Computed values

formula & symmetry & system & theory & remark & result \\
\hline
layered LiRhO2 & R-3m & (11-20) surface, 7.6 Å film & DFT (PBEsol) & - & E$_{surf}$ 2.17 J/m^2 \\
Ta$_{2}$Sn$_{3}$S$_{2}$Se$_{8}$ & P3m1 & $\mathrm{V_{Se}}^{0}$ defect (site 3 of 8), relative to the pure elements, supercell of 45 atoms & optB88-vdW & doubtful: it includes the strain energy of another functional's geometry & ΔE$_{f}$ 2.67 eV \\
Ir2ZnAl & P4/mmm & Ag substituting for Ir, 1 in 16 & rev-vdW-DF2 & doubtful: it includes the strain energy of another functional's geometry & substitutional energy 0.98 eV \\
YCuO$_{3}$ & Pbcm & - & r²SCAN+rVV10 & - & effective mass of electrons 2.87 m0 \\
MgZr$_{2}$In (100) surface & I4/mmm & film 6.5 angstroms in thickness & DFT (PBEsol) & - & density of states N(E) averaged over approximately E$_{F}$ ± 0.2 eV 1.265 states/eV per atom \\
In$_{3}$Sn (100) surface & I4/mmm & film 9.4 angstroms in thickness & DFT (PBEsol) & - & E$_{surf}$ 0.51 J/m^2 \\
Mg$_{2}$Sc$_{6}$C & Fm$\bar{3}$m & $\mathrm{V_{Mg}}^{0}$ defect, periodic cell with 36 atoms & r2SCAN meta-GGA & - & mean radial shift ⟨Δr⟩ of the defect's first neighbours (negative if inward) 0.031 Å; displacement d$_{max}$ of the most displaced host atom 0.060 Å \\
Ag2GeSiTe4 & Fmm2 & - & r2SCAN meta-GGA & - & bulk elastic modulus 37 GPa \\